{"compound": "tetragonal Cd1 Sc2 Se4", "space_group": "#111", "method": "r2SCAN meta-GGA", "average volume per atom [Å³ per atom]": 30}
{"compound": "Na3Ag3As2", "space_group": "R-3m", "method": "RS-DDH+SOC", "theoretical bandgap energy [eV]": 0.7}
{"compound": "cubic Pt1 Sn8 Zn3", "space_group": "#221", "method": "DFT (PBEsol)", "remark": "without LO-TO splitting", "highest optical phonon frequency at Γ [cm-1]": 152}
{"compound": "cubic Hf1 In1 Li1 Pt1", "space_group": "#216", "method": "MACE-MPA-0 (machine-learned potential)", "speed of sound (longitudinal, polycrystalline) [km/s]": 4.348, "transverse elastic wave velocity in the polycrystal [km/s]": 2.330, "Debye temperature ΘD from the average sound velocity [K]": 301.0}
{"compound": "cubic Ga1 Ge1 Ru1", "space_group": "#216", "method": "PBEsol+SOC", "density of states N(E) averaged over approximately EF ± 0.2 eV [states/eV per atom]": 0.575, "average electron speed at the Fermi level [10⁵ m/s]": 6.808}
{"compound": "tetragonal Ba1 Br2 F2 Sr1", "space_group": "#99", "method": "DD-r²SCANH", "theoretical smallest direct gap [eV]": 7.542}
{"compound": "trigonal C1 Si3", "space_group": "#164", "method": "DFT-LDA", "density of states N(E) averaged over approximately EF ± 0.2 eV [states/eV per atom]": 0.208}
{"compound": "rhombohedral Hf1 La2 Mg1 O6", "space_group": "#146", "method": "rMGGAC", "electron effective mass [m0]": 2.03}